| Crystal | Space group | Theory | Result |
|---|---|---|---|
| orthorhombic Rb2SiSb2 | Ibam | PBEsol | theoretical electronic band gap 0.56 eV |
| monoclinic Ge2Te5 | C2/m | r2SCAN | volume per atom 33.3 Å³/atom |